crystal; space group; system; functional; remark; result
gallium adatom on platinum (100); -; -; r²SCAN+rVV10; -; "distance to the closest Pt atom at the energetically most favorable site 2.45 Å; adsorption height at the most stable site, measured from the clean surface's topmost atom 1.41 Å; net atomic charge from Bader analysis at the most stable site 0.72 e; magnitude of the Hirshfeld atomic spin population N↑ − N↓ of the adatom at the minimum-energy site 0.00 μ_B"
GaN(10-10) with 6.1 × 10¹⁴ OH cm⁻² replaced by F, starting from one OH per top Ga and one H per top N; -; A = 0.99 nm² per surface cell; r²SCAN+rVV10; from a provisional projection; "baseline mean ICOHP per surviving Ga–N back bond, prior to modification, surface Ga that goes on to bond 1 added F -5.52 eV; back-bond strength as mean ICOHP after modification, intact Ga–N bonds of surface Ga bonded to 1 added F -5.58 eV"
MoC; No. 187; Ni_Mo, element-rich limits at μ_i = μ_i(pure element) or where a vacancy formation energy reaches zero, other compounds neglected; DFT (r2SCAN); not checked against measurements; "defect formation energy of dissolved Ni, Mo-rich chemical potentials, bulk Ni reference 3.18 eV; defect formation energy of dissolved Ni, C-rich chemical potentials, bulk Ni reference 2.75 eV"
formation of [Pb(C2H3N3)2(H2O)3]²⁺ from [Pb(C2H3N3)(H2O)5]²⁺ and C2H3N3 with release of 2 H2O in aqueous solution; -; ligand, in any protonation state: 1,2,4-triazole; PBE0-D3(BJ)/SMD//B3LYP-D4 with 12 explicit outer waters; "the same calculation in ωB97M-V/SMD missed its lab check; the method's mean absolute error on like measurements is 3.3 log units"; log K for binding at 25 °C 0.8
wurtzite BeO; No. 186; Ga_Be, direction-averaged, q = -1, n_def = 1e20 cm⁻³, carrier-phonon scattering not included; HSE06 (partly with r²SCAN force constants) + T-matrix and Boltzmann transport; the same calculation in r2SCAN missed its lab check on dopants that give free carriers; phonon thermal conductivity at room temperature with the defect's mass mismatch but unchanged force constants 199 W/m-K
interstitial H in amorphous InGaZnO4 (cooled at 270 K/ps); -; Fermi level at the conduction band minimum, against ½H2; DD-PBE0; "a learned potential made the glass; the activation energy is too high, to judge by measurements"; sample-to-sample standard deviation of the sum of the lowest formation energy and the long-range migration barrier, charge state +1 0.17 eV
reaction MoHCp(CO)3* → MoCp(CO)3* + H* on Mo(110) precovered with 9.1 CO per nm²; -; lateral cell area: 1.75 nm²; RPBE//rev-vdW-DF2; -; "E_a from the adsorbed reactant 0.06 eV; TS energy shift, covered minus clean surface, gas-referenced 2.35 eV"
added argon atom in amorphous Ti37Al27C36; -; mean over cells, most stable site half filled in equilibrium with ideal Ar gas; PBEsol on rescaled r²SCAN geometries; "not checked against measurements; a site's energy may be too low, if the glass itself settled; a most stable site has a host atom moved to another place, and a lower one may have been missed; the glass itself settled at a site, which makes this unsure; a learned potential made the glass"; "log₁₀(p/bar) of the gas at 25 °C 65.8; log₁₀(p/bar) of the gas at 100 °C 53.9; log₁₀(p/bar) of the gas at 400 °C 32.8"
a-TiSi2O6; -; reaction Si-O + H2O → Si-OH + H-O of one molecule with one Si-O bond, attack on Si bonded to 4 O, cleaving one typical 1.61 Å bond to O that bridges 2 Si at 134°; transition-state theory on r²SCAN+rVV10; "not checked against measurements; a learned potential made the glass; other bonds change too; includes the molecule's move from another atom, where it may react more easily; rough, as the saddle's unstable mode wasn't resolved; the attacked bond doesn't fully break; no tunnelling or back reaction"; "log₁₀ A (pre-exponential factor A in s⁻¹, with zero-point correction, 25 °C) 13.2; log₁₀ A (pre-exponential factor A in s⁻¹, with zero-point correction, 400 °C) 12.9; log₁₀ A (pre-exponential factor A in s⁻¹, with zero-point correction, 900 °C) 12.8"
non-crystalline Ga-Zn oxide of metal composition Ga:Zn = 1:1; -; "Zn atom (with a share of the trapped electrons; neighbours O at 1.95, 2.04 and 2.34 Å; nearest metal Ga at 2.41 Å; 2.73 Å from the defect) at interstitial H (charge -1; as a hydroxyl; nearest metals Zn at 2.2 Å, Ga at 2.5 Å, Zn at 2.5 Å, Zn at 2.7 Å and Ga at 3.0 Å)"; HSE06 ΔSCF on r²SCAN geometries; "not checked against measurements; a learned potential made the glass; metals trap two of the electrons; without the cell's charged background, about 0.2 eV higher per unit of positive charge"; XPS chemical shift ΔE_b of the Zn 2p level relative to its mean in the defect-free film -0.35 eV
surface-fluorinated monoclinic HfO2(001) bearing 7.6 bridging fluorine atoms per square nanometer; -; "surface O atom (bonded to H and 2 Hf; 0.2 Å below the adsorbate-free surface's top heavy atom) beside reacted HCl (split into Cl (on Hf) and H (on O)), surface coverage 0.95 nm⁻²"; PBEsol ΔSCF on r²SCAN+rVV10 geometries; "its lab check passed, but had no case like this; one of several forms of this termination; the surface is metastable, as it has a lower form; other products may be lower"; "O 1s binding energy (referenced to the vacuum level of the adsorbate-free surface, calibrated to one measured line) 537.89 eV; O 1s core-level shift with respect to the substrate line 1.37 eV"
titanium at the [1-10] tilt Σ3 (112) symmetric coincidence-site-lattice grain boundary in BCC W; -; A = 0.74 nm² per solute; RPBE; the same calculation in r2SCAN missed its lab check; E_seg at the most favorable segregation site, relative to a substitutional site in bulk W (negative if bound) 0.17 eV
β-phase Si3N4 (0001) surface with areal densities of 6.0 NH2/nm² and 6.0 NH/nm²; -; "band of the skeletal bend at C bonded to Mo and O (mixed with the skeletal bend at Mo bonded to five C and N; one mode per cell) at the reacting site after the step Mo(CO)6 → Mo(CO)5* + CO, A_cell = 1.5 nm²"; r²SCAN+rVV10; "not checked against measurements; the product may have lower forms"; per-cell infrared absorption intensity for light polarized normal to the surface 0.0 km/mol
H-terminated Ge(100)-(2×1) (one H per dimer atom); -; etch step (*Ge)2(*GeH)Ge• + HCl(g) → (*Ge)2(*GeH)GeCl + H(g) (the dangling bond taking Cl from HCl), 1.28 nm² slab model; transition-state theory on HSE06-D3(BJ)//r²SCAN+rVV10; "this method missed its lab check on barriers; semilocal DFT tends to lower or remove radicals' barriers"; "log₁₀ of the barrier-crossing rate (s⁻¹ per free site) from the gas phase at 25 °C and 1 Torr -8.9; log₁₀ of the barrier-crossing rate (s⁻¹ per free site) from the gas phase at 250 °C and 1 Torr -3.2; log₁₀ of the barrier-crossing rate (s⁻¹ per free site) from the gas phase at 600 °C and 1 Torr 0.0; log10 of the rate constant in s⁻¹ for passage from the adsorbed state through the TS at 25 °C -4.2; log10 of the rate constant in s⁻¹ for passage from the adsorbed state through the TS at 250 °C 3.3; log10 of the rate constant in s⁻¹ for passage from the adsorbed state through the TS at 600 °C 7.3"
zinc-blende InP; -; Si_In–Mg_In pair, charge 0, Cs symmetry, local vibrational mode: the 4th highest of 12 found about its light atoms; DFT (r2SCAN); further local modes may be missing; "fractional contribution of the defect's magnesium atom to the kinetic energy of the mode 0.42; higher of the kinetic energy distribution (KED) fractions for the 2 phosphorus atoms 2.51 Å from the defect's magnesium 0.23; fraction of the mode's kinetic energy on a P atom 2.51 Å from the defect's Mg atom (smaller fraction of 2 such atoms) 0.22; angle between ⟨110⟩ and the displacement of the defect Mg atom 1 °"
reaction Co(CH2CHCH2)(CO)3(g) + 2 SiH3CH3(g) → CoSi2(s) + 5/2 C2H4(g) + 3 CO(g) + 7/2 H2(g); -; -; optB88-vdW//rev-vdW-DF2; this method missed its lab check, putting depositions too far uphill; "reaction energy without zero-point or thermal corrections 3.00 eV; ΔG_rxn (200 °C, each gas at 1 bar) -1.04 eV; ΔG_rxn (300 °C, each gas at 1 bar) -1.79 eV; ΔG_rxn (400 °C, each gas at 1 bar) -2.53 eV"
N-substituted t-phase HfO2 (space group P42/nmc), 3.12% of anion sites N, 1.56% of O sites vacant for charge compensation; -; clamping: polar-phase (001) plane at -2% biaxial strain, orientation: lowest in energy for this phase, cell: Hf32O61N2; DFT (LDA); "the same calculation in r2SCAN+rVV10 missed its lab check; the tetragonal cell is distorted, and is tetragonal only on average"; "ε_r^S (static, mean) 33.2; out-of-plane static permittivity at constant strain, with the four-fold axis perpendicular to the film 20.6; smallest principal value of ε_r^S (static) 20.6; middle eigenvalue of the static dielectric tensor at fixed strain 31.7; largest principal static ε_r at constant strain 47.3"
amorphous 2:1:3 indium-gallium-zinc oxide; -; "O atom (bonded to 2 In, 1 Ga and 1 Zn; 3.47 Å from the defect) at an O vacancy with two H 3.6 and 3.9 Å away (charge +2; as one H on metal and a hydroxyl; the missing O was bonded to 1 In and 3 Zn; the metals nearest to the vacant site are Zn at 1.7 Å, Zn at 2.2 Å, Zn at 2.2 Å, In at 2.5 Å and Zn at 3.0 Å)"; HSE06 on r²SCAN geometries; "such values missed their lab check; a learned potential made the glass"; C_Q(¹⁷O) -2.83 MHz
hexagonal La2O3; -; Cr_La, spin magnetic moments of 1 and 0 μB in charge states +4 and +3, respectively; HISS; an unsure charge correction; "configuration coordinate displacement ΔQ for the +4/+3 transition 3.59 amu^½ Å; max. atomic displacement, +4/+3 0.26 Å"
cubic Sc2O3; -; V_Sc–V_O pair, charge -3, on the Sc site with 6 O at 2.12 Å, atom: Sc with 5 O at 2.07 to 2.23 Å, 2.0 Å from the defect; PBEsol ΔSCF on r²SCAN geometries; "such values missed their lab check, which had only other elements; less sure, as charge may have moved towards the hole"; "Sc 2p core-level shift relative to the same site in the perfect crystal -1.67 eV; Sc 2p core-level binding energy shift relative to the average over Sc sites in the perfect crystal -1.69 eV"
BN; F-43m; C on N's site next to a vacancy of B, charge -1, spin 1/2, about Cs symmetry, nucleus: N with 4 B at 1.55 to 1.59 Å, 2.48 Å from the atom with the most spin, mean of 2 alike; r²SCAN on HSE06 geometries; -; "C_Q(¹⁴N) 0.05 MHz; N↑ − N↓ in the atom's Voronoi cell 0.028 electrons"
gaseous InMe2(NHtBu); -; name: (tert-butylamido)dimethylindium; G0W0@ωB97X-D3(BJ)//ωB97X-D3(BJ); not checked against measurements; "vertical ionization energy from occupied level 2 (counted from the HOMO, degenerate levels as one) 9.4 eV; vertical ionization energy from occupied level 3 (counted from the HOMO, degenerate levels as one) 10.1 eV; vertical ionization energy from occupied level 4 (counted from the HOMO, degenerate levels as one) 11.7 eV; vertical ionization energy from occupied level 5 (counted from the HOMO, degenerate levels as one) 12.8 eV; vertical ionization energy from occupied level 6 (counted from the HOMO, degenerate levels as one) 12.9 eV; vertical ionization energy from occupied level 7 (counted from the HOMO, degenerate levels as one) 13.7 eV"
pristine monoclinic ZrO2(001); -; "surface Zr atom (bonded to 6 O, and to S of the adsorbate; 1.1 Å below the adsorbate-free surface's top heavy atom) beside reacted EtSH (split into C2H5S (on Zr) and H (on O)), surface coverage 0.93 nm⁻²"; PBEsol ΔSCF on r²SCAN+rVV10 geometries; "its lab check passed, but had no case like this; the surface is metastable, as it has a lower form; its calibration, in a metal, may not carry over; other products may be lower; less sure for a transition metal in a compound"; Zr 3d5/2 binding energy (referenced to the vacuum level of the adsorbate-free surface, calibrated to one measured line) 187.01 eV
gaseous Fe(CO)(NO)2; -; name: carbonyldinitrosyliron; binary-encounter-Bethe (BEB) theory on G0W0 levels//ωB97X-D3(BJ); "not checked against measurements; spin-contaminated"; "peak electron-impact total ionization cross section (TICS) 13.3 Å²; peak position of the electron-impact ionization cross section 98 eV"
non-crystalline In-Zn oxide of metal composition In:Zn = 5:1; -; "O atom (bonded to 3 In and 1 Zn; 2.78 Å from the defect) (the lower in coupling of 2 such) at an O vacancy (charge 0; the missing O was bonded to 3 In; nearest metals In at 1.5 Å, In at 1.9 Å, In at 2.7 Å, In at 2.8 Å and Zn at 2.9 Å)"; HSE06 on r²SCAN geometries; "such values missed their lab check; a learned potential made the glass"; C_Q(¹⁷O) 1.33 MHz
(110) surface of niobium carrying 0.8 F per nm² on the terrace; -; etch step *NbO + *F → NbOF(g) (the Nb is an adatom, and takes F from the terrace), A = 1.23 nm² per surface cell; RPBE//r²SCAN+rVV10; "not checked against measurements; its electronic state is in doubt"; surface reaction energy before product desorption -0.36 eV
dissociation of adsorbed (CH3)2NNH2 to adsorbed CH3N(CH2)NH2 and H on Rh(111) with 1.9 preadsorbed acetylacetonate ligands per nm²; -; 1.57 nm² cell, acac: acetylacetonate; RPBE//rev-vdW-DF2; the barrier may be too high, as the path starts above the reactants' lowest state; E_a from the adsorbed reactant 0.95 eV
AlCl3* → AlCl2* + Cl* over Al-terminated RuAl(100) in the presence of 11.2 CO per nm²; -; lateral cell area: 1.07 nm²; r²SCAN+rVV10//rev-vdW-DF2; "the same calculation in rev-vdW-DF2 missed its lab check on clean surfaces' barriers; the saddle has no imaginary mode on a rigid slab; the layer rearranges into a higher form than its reference, and a lower one may exist; it binds differently on the clean surface; the clean surface's value is doubtful"; TS energy shift, covered minus clean surface, gas-referenced 2.78 eV
gas-phase ion-pair formation e⁻ + Cr(CO)4(NMe3) → Cr(CO)4⁻ + NMe3⁺ + e⁻; -; -; ωB97M-V//ωB97X-D3(BJ); not checked against measurements; thermochemical threshold E_th(0 K) 7.63 eV
IrSi; No. 62; (100)-oriented surface, MnP-type structure, axes b < a < c, 16.6 Å slab, with a stepped cut in a cell of 6.50 × 7.06 Å at 63°, on one of the slab's two faces, for the Ir atom 0.64 Å below the outermost atom; DFT (r2SCAN); -; "q_Bader -1.14 e; d_min(Ir-Si) 2.316 Å"
SiO2(101) (α-cristobalite, 4.9 single silanols/nm²); -; "band of the Si-O stretch of OH bonded to Si (mixed with the bend of OH bonded to Si; motion of the slab's own bonds; the higher in wavenumber of 2 such; 2 modes per cell) at the reacting site before the step O-H* + Hf(MeCp)2Me(OMe) → O-Hf(MeCp)2Me* + MeOH, A_cell = 1.6 nm²"; r²SCAN+rVV10; -; "mean bond distance of the stretching bonds 1.629 Å; Cartesian spring constant between the bonded atoms along the internuclear axis 26.5 eV/Å²; contribution of the assigned motion to the band 49 %"
(001)Si/Si3N4 structure; -; "N atom (bonded to 3 Si at 1.75 to 1.77 Å; 2.2 Å from the defect's centre; 4.4 Å into the amorphous Si3N4 from the interface) at interstitial H (charge -1; 4.6 Å into the amorphous Si3N4 from the interface) in a stack"; HSE06 ΔSCF; "atoms' shifts narrowly missed their lab check; one small model of the interface"; N 1s binding energy shift with respect to the same atom without the defect -0.38 eV